Simulation summary

Formula	Space group	Case	Theory	Remark	Result
TaAl3	I4/mmm	(101) surface, D022 structure, 17.5 Å slab, with a stepped cut in a cell of 5.04 × 7.40 Å at 73°, for the outermost Al atom	r2SCAN meta-GGA	r2SCAN probably overstates the clean faces' magnetism	Bader charge 0.04 e; shortest Al-Al distance 2.694 Å; atomic magnetic moment 0.00 μB
ZrB2	P6/mmm	(11-20) surface, AlB2-type structure, 15.8 Å slab, with a stepped cut in a cell of 5.49 × 7.10 Å, on one of the slab's two faces, for the B atom 2.44 Å below the outermost atom	r2SCAN meta-GGA	-	Bader charge -0.76 e; shortest B-B distance 1.766 Å
(10-10)-oriented ZrS2 surface	#164	1T, 15.9 Å slab, stepped cut, 3.68 × 11.71 Å cell, S atom 2.47 Å below the outermost atom	r2SCAN+rVV10	-	Bader charge -1.10 e; shortest S-Zr distance 2.559 Å
(111)-oriented ZnSe surface	#216	Se atom 0.81 Å beneath the outermost atom on one side of a stepped slab, thickness 19.6 Å, in-plane cell 8.02 Å × 8.02 Å, cell angle 60°	r2SCAN meta-GGA	may depend on the slab's thickness	Bader charge -0.85 e; shortest Se-Zn distance 2.392 Å
(111)-oriented HfN surface	#225	N atom 2.35 Å beneath the outermost atom of a slab with a stepped cut, thickness 15.7 Å, in-plane cell 3.20 Å × 5.54 Å	r2SCAN meta-GGA	r2SCAN probably overstates the clean faces' magnetism	Bader charge -1.92 e; shortest N-Hf distance 2.232 Å